Simulation summary

## Ag1 Se4 Sn1 Te1 (Imma, no. 74)
r2SCAN+rVV10 results
Bader partial charge averaged over Ag sites: 0.37 e
Bader partial charge averaged over Sn sites: 1.19 e
Bader partial charge averaged over Te sites: 0.84 e
Bader partial charge averaged over Se sites: -0.60 e

## Rb<sub>2</sub>LiNp<sub>2</sub>S<sub>6</sub> (rubidium lithium neptunium sulfide) (C2/m, no. 12)
r2SCAN+rVV10 results
atomic volume: 28 Å³ per atom

## Cu<sub>2</sub>AgIn intermetallic (Imm2, no. 44)
r²SCAN results
bulk modulus: 113 GPa

## BiCdI (bismuth cadmium iodide) (P2<sub>1</sub>/m, no. 11)
r2SCAN+rVV10 results
electron mass parallel to the b-axis: 0.14 m_0
effective electron mass at 20° to the [101] direction: 0.23 m_0
effective electron mass at 13° to the [10−1] direction: 0.37 m_0

## C36H34N4O4 (P-1)
r2SCAN+rVV10 results
effective mass of electrons: 33.00 m_0

## Ag<sub>2</sub>Zn<sub>5</sub>Al intermetallic (Pbam, no. 55)
r²SCAN results
atomic volume: 15 Å³ per atom

## Br2 Cl4 K2 U1 (C2/m, no. 12)
r2SCAN+U results
magnitude of e²qQ/h at the Br site: 53.1 MHz
highest NQR transition frequency for Br: 26.7 MHz
electric field gradient (EFG) V<sub>zz</sub> at chlorine nuclei: 2.62 ×10²¹ V/m²
EFG asymmetry parameter η at the Cl site: 0.12
magnitude of e²qQ/h at the Cl site: 5.18 MHz
highest NQR transition frequency for Cl: 2.59 MHz

## K2NaFeO3 (Cmme)
r2SCAN+U shifted to the HSE06 gap results
refractive index along the a axis at 589 nm: 1.80
refractive index at 589 nm for light polarized along b: 1.81
n (E ∥ c, λ = 589 nm): 1.78

## K1 O8 S2 Y1 (P-3, no. 147)
r2SCAN shifted to the HSE06 gap results
photon energy at which the direct absorption coefficient reaches 1 μm⁻¹: 7.63 eV
calculated onset energy in excess of the band gap E<sub>g</sub>: 0.03 eV
photon energy at which the direct absorption coefficient reaches 10 μm⁻¹: 7.72 eV
direct-transition absorption coefficient α(589 nm): 0.00 per μm
photovoltaic efficiency limit of a 0.5 μm film from direct optical transitions: 0.0 %

## Ag2 Cl2 F2 Hg1 (C2/m, no. 12)
r²SCAN results
Bader partial charge averaged over Ag sites: 0.73 e
Bader partial charge averaged over Hg sites: 1.09 e
Bader partial charge averaged over Cl sites: -0.56 e
Bader partial charge averaged over F sites: -0.71 e

## VFeB4 (P6/mmm)
r²SCAN results
orbital-resolved DOS at E<sub>F</sub> for V 3d (eV⁻¹ per V atom): 0.35
orbital-resolved DOS at E<sub>F</sub> for Fe 3d (eV⁻¹ per Fe atom): 0.34
orbital-resolved DOS at E<sub>F</sub> for B 2p (eV⁻¹ per B atom): 0.043

## La4GeSbN (Cmcm)
r2SCAN+rVV10 results
total spin magnetic moment with spin-orbit coupling: 1.18 μB per formula unit

## Ge6 N14 Sr17 (P-1, no. 2)
r2SCAN + SOC results
energy separation of the spin-split valence bands: 0.00 meV
spin-splitting coefficient α<sub>VB</sub>: 0.00 eV Å
spin splitting Δ<sub>CB</sub>: 0.00 meV
CB spin-splitting coefficient α: 0.00 eV Å

## Pb<sub>2</sub>ZnCl<sub>6</sub> (lead zinc chloride) (C2/c, no. 15)
r2SCAN+rVV10 results
mean Bader basin volume V<sub>Bader</sub> of Pb: 23.1 Å3
mean Bader basin volume V<sub>Bader</sub> of Zn: 12.0 Å3
mean Bader basin volume V<sub>Bader</sub> of Cl: 29.5 Å3

## Br1 Cl1 I1 Pu1 (Imm2, no. 44)
r2SCAN+rVV10 results
on-site magnetic moment m_Pu: 4.74 μB
on-site magnetic moment m_I: -0.05 μB
on-site magnetic moment m_Br: -0.04 μB

## VRh<sub>4</sub>Pt<sub>2</sub> intermetallic (C2/m, no. 12)
r²SCAN results
Im ε<sub>inter</sub> at ħω = 3 eV: 17
Im ε<sub>inter</sub> at ħω = 5 eV: 4.9